At the DFT (r2SCAN) level, Sr2SnPbO6 in C2/m, #12 shows a mean distance from the Pb site to its 6 nearest neighbours of 2.167 Å.
According to DFT (r2SCAN), Pb2GeTe4 in P21/m, #11 has a mean distance from the Pb site to its 6 nearest neighbours of 3.369 Å.
At the DFT (r2SCAN) level, BaPbTiSe4 in P21/m, #11 shows a mean distance from the Pb site to its 6 nearest neighbours of 3.195 Å.
According to DFT (r2SCAN), PbGe3O8 in C2/m, #12 has a mean distance from the Pb site to its 6 nearest neighbours of 2.124 Å.
According to DFT (r2SCAN), HgPbZn2Te4 in C2/m, #12 has a mean distance from the Pb site to its 6 nearest neighbours of 3.176 Å.